Simulation summary

## AsBa₂BiSn (space group P2₁/m, #11)
r²SCAN+rVV10 results
remark: elastically unstable
elastic modulus c46: 5.4 GPa